When an iridium-for-titanium substitution in AlB2-type titanium diboride (P6/mmm, No. 191) (1/8 substitution) is calculated with r²SCAN, the density of states within about 0.4 eV of the Fermi level is 0.228 states/eV per atom.
We ran r²SCAN on a neutral arsenic-on-indium antisite in InGa₃P₃As (R3m, No. 160) (32 atoms per supercell) and found that its mean outward shift of the defect site's first shell of neighbours is 0.029 Å and its largest shift of a host atom is 0.169 Å.
When the (101̄0) face of Hf₂CuZn₆ (P3̄m1, No. 164) (9.2 Å slab) is calculated with HSE06, the computed band gap is 0.00 eV.
When the (100) surface of AgIn4 (I4/m) (10.3 Å film) is calculated with HISS (remark: doubtful: it includes the strain energy of another functional's geometry), the surface energy is 0.47 J/m2.
When Ga₂Al₃SbP₄ (Cm, No. 8) is calculated with HSE06, the volume is 21.9 Å³/atom.
When Cl substituting for S (site 2 of 7) in W3MoS7Te (P3m1) (1 in 28) is calculated with LDA, the computed widest gap near the Fermi level is 0.239 eV and the computed gap between filled and empty levels is 0.000 eV.
When the (101̄0) face of NbIrCo (P6₃/mmc, No. 194) (10.9 Å slab) is calculated with r²SCAN, the mean distance to the nearest neighbour is 2.429 Å, the distance between the film's outermost nuclei is 9.522 Å and the shortest distance between two atoms is 2.253 Å.
When the (100) face of CsPbBr₃ (caesium lead bromide) (Cmcm, No. 63) (6.7 Å slab) is calculated with PBEsol, the surface energy is 0.22 J/m2.
When Mg₃Pd₂In (P4/mmm, No. 123) is calculated with rev-vdW-DF2 (remark: doubtful: it includes the strain energy of another functional's geometry), the energy of formation is -0.48 eV/atom.
We ran r²SCAN on the (10-11) surface of Ba2N (R-3m) (16.8 Å film) and found that its mean distance to the nearest neighbour is 2.671 Å, its distance between the film's outermost nuclei is 15.35 Å and its shortest distance between two atoms is 2.568 Å.
We ran SOGGA on a neutral H interstitial in SrPd2Ga (P63/mmc) (32-atom cell, from the pure elements) (remark: doubtful: it includes the strain energy of another functional's geometry) and found that its defect formation energy is -0.59 eV.
We ran PBEsol on Cd₂SnS₂Se (P3m1, No. 156) (remark: without LO-TO splitting) and found that its top optical phonon is 239 cm-1.